β-Ta2H (C222); optB88-vdW//rev-vdW-DF2 (remark: not checked against measurements); free energy of formation at 200 °C from solid tantalum and H2 gas at 1 bar, with harmonic phonons -0.002 eV atom⁻¹; free energy of formation at 300 °C from solid tantalum and H2 gas at 1 bar, with harmonic phonons 0.025 eV atom⁻¹; free energy of formation at 400 °C from solid tantalum and H2 gas at 1 bar, with harmonic phonons 0.052 eV atom⁻¹
dried amorphous SiO2, with strained, exposed Si and 1.4 free OH per nm², C atom (bonded to H, 2 C and Ru; one of 5 alike) of intact adsorbed (2,4-dimethylpentadienyl)(ethylcyclopentadienyl)ruthenium, coverage 0.69 per nm²; r²SCAN on r²SCAN+rVV10 geometries (remark: one small patch, and a learned potential made the glass; the surface is metastable, as it has a lower form); initial-state Bader charge of C (no core hole) -0.13 e; QTAIM charge of C in the presence of the core hole, including the hole's charge -1.23 e; gain in QTAIM electron population of the adsorbate due to the core hole (exaggerates the charge transfer) 0.09; range of initial-state C 1s core-level shifts among like atoms (max − min) 0.31 eV
gaseous Ga(vinyl), name: vinylgallium; ωB97M-V//ωB97X-D3(BJ) (remark: more diffuse functions might bind the anion more; the ion is at best metastable); proportion of Ga 4p character in the extra electron's orbital in the optimised anion structure 84 %; proportion of C 2p character in the extra electron's orbital in the optimised anion structure 15 %; excess-electron orbital RMS radius (optimised anion) 2.7 Å
amorphous In-Ga-Zn-O (In:Ga:Zn = 5:1:6), In atom (neighbours O at 2.07, 2.15, 2.17, 2.20, 2.28 and 2.30 Å; nearest metal Zn at 2.90 Å; 3.91 Å from the defect) at interstitial H (charge 0; as H on metal; nearest metals Zn at 1.6 Å, Zn at 1.8 Å, Zn at 2.4 Å, Zn at 3.2 Å and Zn at 3.3 Å); DFT (r2SCAN) (remark: a learned potential made the glass; the structure isn't a minimum in HSE06; this form is never the stable one in HSE06); s-orbital spin population in the atom's PAW sphere -0.001 electrons; p-orbital spin population in the atom's PAW sphere -0.001 electrons; spin-up minus spin-down d occupation in the atom's PAW sphere 0.001 electrons
gas-phase reaction SiH3(NSi2H6) + H2O → SiH2(NSi2H6)(OH) + H2, NSi2H6: disilylamido; transition-state theory on CCSD(T)//PBE0-D3(BJ) (remark: not checked against measurements; the barrier from the reactants' complex may be much higher); log10 of the pseudo-first-order rate coefficient (s⁻¹) at 200 °C under 100 Pa of the co-reactant -13.3; log10 of the pseudo-first-order rate coefficient (s⁻¹) at 300 °C under 100 Pa of the co-reactant -10.6; log10 of the pseudo-first-order rate coefficient (s⁻¹) at 400 °C under 100 Pa of the co-reactant -8.6
3C-silicon carbide, Na dopant on a C site (NaC), defect charge +3, Na relaxes away from the ideal site; HSE06 (partly with r²SCAN force constants) + T-matrix (remark: not checked against measurements; the defect's scattering is probably a little low; a weak resonance can come from the cell's size; from a small supercell, whose images affect the defect strongly; rough, as an atom is too loosely held to be harmonic); resonance frequency for phonon scattering 1.8 THz
*CF4 → *CF3 + *F over Cu(111); rev-vdW-DF2 (remark: this method missed its lab check); reaction barrier measured from the adsorbed reactant 1.81 eV; apparent activation barrier, referenced to the gas-phase reactant 1.68 eV
interstitial hydrogen near the Si3N4/Si(001) heterointerface, distance to interface 2 = 4.3 Å, in a-Si3N4, CN(N) = 1 at q = +1, CN(Si) = 1 at q = -1; hybrid DFT (HSE06) (remark: one site in one model; one charge is only metastable; this method missed its lab check; includes rebonding); mass-weighted displacement ΔQ between charge states 0 and -1 4.4 amu^½ Å
HF* → F* + H* on Ru/Si-terminated CsCl-type RuSi(110); r²SCAN+rVV10//rev-vdW-DF2 (remark: the same calculation in rev-vdW-DF2 missed its lab check); reaction barrier measured from the adsorbed reactant 0.66 eV; apparent activation barrier, referenced to the gas-phase reactant 0.46 eV
gas-phase reaction Si(iPr)(OMe)3 → Si(OMe)3 + iPr; a collision-limit estimate on CCSD(T)//PBE0-D3(BJ) (remark: not checked against measurements); log10 of the upper limit to the high-pressure-limit rate constant (s⁻¹) at 200 °C -21.3; log10 of the upper limit to the high-pressure-limit rate constant (s⁻¹) at 300 °C -14.1; log10 of the upper limit to the high-pressure-limit rate constant (s⁻¹) at 400 °C -9.0
a shorted capacitor of wurtzite Al0.67Sc0.33N (0001) between Pt(111) electrodes, 12 cation planes thick, ordered alloy with zigzag chains of the rarer cation, fcc Pt strained to fit the film, abrupt single-domain model; r²SCAN+rVV10 (remark: not checked against measurements); out-of-plane electric field E_film (negative if opposed to the polarization P) 1.2 MV/cm
short-circuited capacitor of (001)-oriented monoclinic Hf0.5Zr0.5O2 (space group P21/c) with (110)-oriented tungsten electrodes, 8 cation planes thick, ordered alloy, clamped to the polar phase's lattice, twofold axis a along the polar phase's long axis, bcc W strained to fit the film, abrupt single-domain model; r²SCAN+rVV10 (remark: not checked against measurements); total energy of the capacitor minus that of its polar-film counterpart 4 meV per formula unit; part of the energy relative to the polar capacitor that comes from the two interfaces and the field 0.37 J/m²
clean Ru(0001) surface, reaction Hf(MeCp)2Me(OMe) → Hf(MeCp)2(OMe)* + Me* (Hf(MeCp)2Me(OMe) = methoxo(methyl)bis(methylcyclopentadienyl)hafnium) at a full inhibitor layer of butanal (bound by butanal → C4H7O* + ½ H2; 3.8 per nm²), in-plane cell area 1.57 nm²; r²SCAN+rVV10; atoms-in-molecules (AIM) charge of the reacting Ru atom at the transition state 0.09 e; atoms-in-molecules (AIM) charge of the reacting Hf atom at the transition state 2.24 e; atoms-in-molecules (AIM) charge of the reacting C atom at the transition state -0.34 e
interstitial O in a non-crystalline In-Ga-Zn mixed oxide (In:Ga:Zn = 1:3:6 by moles of metal), at a site where it rests at charge 0 as a peroxide ion, with O bonded to Ga at 1.94 Å, Ga at 1.97 Å, Zn at 2.35 Å, and O bonded to Zn at 2.06 Å, Zn at 2.32 Å, Zn at 2.49 Å; hybrid DFT (HSE06) (remark: a learned potential made the glass; not checked against measurements, and a related check on crystals missed; a single hole may be bound too weakly; one site in one model; a lower form of another sort isn't counted); effective correlation energy U -0.89 eV
silicon at a Σ7 (321)[-111] symmetrical tilt grain boundary in face-centered cubic iridium, dopant on Ir site, 1.21 dopant atoms/nm²; LAK + Landauer transport (remark: the same calculation in r2SCAN missed its lab check on pure metals' clean boundaries; may not be converged); solute contribution to the specific grain boundary resistance -0.069 fΩ m²; ASR (area-specific resistance) 0.748 fΩ m²; mean reflection coefficient for electrons 59.6 %; conductance per area from the Landauer formula 0.7969 ×10¹⁵ S/m²
gas-phase fragmentation of the TeBr(NH2)⁻ anion to TeBr⁻ and neutral NH2; ωB97M-V//ωB97X-D3(BJ) (remark: not checked against measurements); 0 K dissociation energy 1.53 eV
wurtzite-phase AlN(0001) layer between two molybdenum (110) contacts held at the same potential, 12 cation planes thick, bcc Mo strained to fit the film, abrupt single-domain model, at the interface that the polarization points away from; r²SCAN+rVV10 (remark: not checked against measurements); height of the first electrode layer above the film's outermost cations 2.62 Å; out-of-plane buckling of the electrode's atomic layer adjacent to the film 0.03 Å; Bader charge per unit area of the electrode half nearer the interface 4.23 e/nm²; average Bader charge of the film's outermost N atoms -2.17 e; z(outermost N) − z(outermost cations) in the film (z pointing outward) 0.73 Å
tetragonal tantalum trialuminide (Al3Ta) (I4/mmm, tetragonal), Al-on-Ta antisite (AlTa), D0_22 structure; LAK + defect scattering theory (remark: not checked against measurements; only the initial slope, as a whole at.% may add far less; may not be converged with the cell's size; spin-orbit coupling would change it); isotropic average of the dilute-limit defect resistivity per at.% 147 μΩ cm per at.%
gas-phase reaction SeH(hmds) → Se + SiMe3(NHSiMe3), hmds: bis(trimethylsilyl)amido; transition-state theory on ωB97M(2)//PBE0-D3(BJ) (remark: not checked against measurements; the products need a change of spin); log10(k∞/s⁻¹) at 200 °C -2.7; log10(k∞/s⁻¹) at 300 °C 0.0; log10(k∞/s⁻¹) at 400 °C 1.9
MoO2Cl2 on the Si-precovered (16.9 atoms nm⁻²), Si-terminated tetragonal MoSi2(112) surface, slab cell with a surface area of 1.24 nm²; RPBE//rev-vdW-DF2 (remark: the same calculation in rev-vdW-DF2 missed its lab check on clean surfaces; the surface itself rearranges; the layer rearranges into a lower form than its reference; an adsorbed state may be short-lived; the layer has a lower arrangement that the search missed); weakening of adsorption relative to the clean surface (positive if weaker) 0.43 eV
wurtzite AlN with 6.25% Be on the cation sublattice compensated by V_N on 2.08% of N sites, unstressed, disorder represented by a single Al45Be3N47 quasirandom cell; r²SCAN+rVV10 (remark: this method missed its lab check); thickness-extensional coupling factor squared, k_t² 7.3 %
Si32C16O48H32 supercell representing OSG (SiCOH) with one CH2 bridge per three oxygen bridges, one H2O molecule, lowest-energy solute site in one amorphous cell, centred 2.22 Å from the nearest atom of the solute-free host, minimum solute–host separation r(H–O) = 1.92 Å; rev-vdW-DF2 on r²SCAN+rVV10 geometries (remark: not checked against measurements; the glass is a bond-switching model); solution energy (relative to the free gas, negative if bound) -0.51 eV
cubic titanium nitride (TiN) (Fm-3m, cubic), freestanding (100) thin film (t = 0.85 nm), 4-atomic-layer film with current flowing along [011] at 300 K; PBEsol on rescaled r²SCAN geometries (remark: not checked against measurements); ballistic conductance normalised to width 14.0 G₀/nm; Sharvin conductance per unit area 1.29 ×10¹⁵ S/m²; bulk-normalized ballistic conductance per area 1.02; fraction of bulk conductivity at the same constant scattering time 0.859
isolated Cs⁰–Ir⁰ atom pair, lowest state found, impact parameter b = 0, vs. E_cm; scalar-relativistic MP2 (remark: not checked against measurements; lacks spin-orbit coupling, which matters here); minimum interatomic separation R_min in a collision at 1 eV 1.923 Å; minimum interatomic separation R_min in a collision at 3 eV 1.853 Å; minimum interatomic separation R_min in a collision at 10 eV 1.706 Å; minimum interatomic separation R_min in a collision at 30 eV 1.515 Å; minimum interatomic separation R_min in a collision at 100 eV 1.264 Å
diamond cubic silicon, O–Pt complex (O(i)–Pt(Si)), charge state 0, Cs symmetry; RPBE at r²SCAN's lattice; mean O–Si distance over 2 neighbors of the defect O atom in a 64-site cell with one k-point 1.643 Å
reaction H2* → 2 H* on Al/Sc-terminated Al3Sc(111) precovered with 13.8 Al per nm², slab cell with a surface area of 1.16 nm²; harmonic transition-state theory on RPBE//rev-vdW-DF2 (remark: only an estimate, as no saddle converged); 200 °C forward rate constant, log10(k/s⁻¹) 1.2; 300 °C forward rate constant, log10(k/s⁻¹) 2.6; 400 °C forward rate constant, log10(k/s⁻¹) 3.6; log10(k_rev/s⁻¹) at 300 °C, per site at unit coverages 8.5; log₁₀ of the surface reaction probability per collision from the gas phase at 300 °C -8.8
monoclinic HZO (HfZrO4) (Pc, monoclinic), Co dopant on a Hf site (CoHf), M_tot = 4 μ_B at q = -1, M_tot = 3 μ_B at q = -2; HISS (remark: the host also self-traps holes; such barriers missed their lab check, and real ones can be far lower); Marcus-theory energy barrier to hole capture, initial charge -2 0.24 eV
amorphous In-Ga-Zn-O (In:Ga:Zn = 1:3:2), O atom (bonded to 2 Ga and 2 Zn at 1.94 to 2.10 Å), non-defective cell, melt-quench realization 3; r²SCAN with semicore states (remark: such values missed their lab check; a learned potential made the glass); NQCC C_Q for ¹⁷O 3.06 MHz
a bilayer of MoSSe (S-Mo-Se from the bottom) on WSe2 in AbA AbA stacking, sites lettered from the bottom, anions in capitals, strained to a common lattice; HSE06-D3(BJ) on r²SCAN+rVV10 geometries (remark: not checked against measurements); dipole potential step (upper vacuum relative to lower vacuum) 736.0 mV
PCl3 adsorbed on bare RuAl(110), coverage 1.00 per nm², intact; r²SCAN+rVV10 (remark: at best metastable, as a reacted form is lower in r2SCAN+rVV10); adsorption-induced deformation energy of the surface 0.11 eV; ΔE_def of the adsorbate 0.26 eV; interaction term of the adsorption energy, with adsorbate and surface in their deformed geometries -3.07 eV; E_c^nl contribution to E_ads -0.44 eV; change in zero-point energy upon adsorption 0.02 eV; highest-frequency harmonic mode of the adsorbate 519 cm-1
amorphous In-Ga-Zn-O (In:Ga:Zn = 2:1:2), In atom (neighbours O at 2.07, 2.11, 2.21, 2.27, 2.35 and 2.58 Å; nearest metal Zn at 3.04 Å; 5.05 Å from the defect) at an O vacancy holding one H (charge 0; as H on metal; the missing O was bonded to 1 In, 1 Ga and 1 Zn; nearest metals Ga at 1.8 Å, Zn at 1.9 Å, In at 2.7 Å, Zn at 3.0 Å and Zn at 3.3 Å); LAK on r²SCAN geometries (remark: a learned potential made the glass; it may ionize in a larger cell; this form is never the stable one in HSE06); s-orbital spin population in the atom's PAW sphere 0.003 electrons; p-orbital spin population in the atom's PAW sphere 0.002 electrons; spin-up minus spin-down d occupation in the atom's PAW sphere 0.001 electrons
H-decorated O vacancy near the interface of amorphous HfO2 on amorphous InGaZn4O7, at a depth of 0.1 Å in amorphous InGaZn4O7 from interface 2; DFT (r2SCAN) (remark: one site in one model; a lower structure may be missing; the passivant doesn't stay bonded at the defect; includes a wider rearrangement of the stack; its depth differs with its charge; not checked against measurements); E_bind (> 0 if bound) relative to interstitial H 4.7 Å into amorphous HfO2, E_F at VBM (a-InGaZn4O7) -0.62 eV; hydrogen binding energy with respect to interstitial H 4.7 Å into amorphous HfO2 (positive = bound), Fermi level in the middle of the amorphous InGaZn4O7 band gap -0.62 eV; H binding energy relative to interstitial H 4.7 Å into a-HfO2, positive if bound, E_F at the CBM of a-InGaZn4O7 -0.62 eV